- RuIrGeSi(110) surface in P4mm, 10.3 Å thin film: DFT-PBEsol work function 4.93 eV
- orthorhombic PdS2 in Pbca, sheet, 2 layers: DFT (LDA) E$_{vac}$ − E$_{VBM}$ 5.42 eV
- MgZnO$_2$ in Pmc2$_1$, copper on the zinc site (CuZn), 1 in every 8 substituted: DFT-PBEsol net spin magnetic moment per cell 1 μB, maximum atom-resolved spin moment 0.580 μB
- Fe$_2$O$_3$ in R$\bar{3}$c: DFT-PBEsol density of states within about 0.2 eV of the Fermi energy 0.799 states/eV per atom, spin polarization near the Fermi level -97.95 %, maximum atom-resolved spin moment 0.933 μB [measured: ordered moment 5 μB (α, corundum, for Fe)]
- BaSrHfTiO6 in F-43m: B3LYP (remark: doubtful: it includes the strain energy of another functional's geometry) ΔE$_{mix}$ vs. I4mm BaSrTi$_2$O$_6$ and I4mm BaSrHf$_2$O$_6$ 5.204 meV atom⁻¹
- HfC(11$\bar{2}$0) surface in P6$_3$mc, 9.4 Å thin film: DFT-PBE EA 2.78 eV
- Ga$_3$Al$_3$As$_2$PSb$_3$ in P31m: PBE+D3(BJ) incompressibility 62 GPa
- Ca$_6$Ge$_2$SO in C2/m: DFT (r2SCAN) incompressibility 50 GPa